Simulation summary

At the DFT-PBEsol level, cubic perovskite strontium stannate (5 GPa) (remark: doubtful) shows a hole effective mass m_h* harmonically averaged over directions of 0.972 m_e.
At the DFT (LDA) level, Ge2SSe [P2_1/m] (under biaxial strain of +3.6% in the (001) plane, other dimensions fixed) shows a hole effective mass m_h* harmonically averaged over directions of 0.516 m_e, an energy difference ΔE with respect to the unstrained lattice of 18.10 meV/atom and a mean biaxial stress (tension positive) of 3.540 GPa.
According to DFT-PBEsol, Al2GaInSb4 [P1] (ordered P1 structure with 54% unlike-atom pairs) has a hole effective mass m_h* harmonically averaged over directions of 0.085 m_e and a relative energy vs. the Cm ordering with 46% heteroatomic pairs of 1.748 meV/atom.
According to DFT (LDA), 1T-hafnium disulfide [P-3m1] has a hole effective mass m_h* harmonically averaged over directions of 0.647 m_e.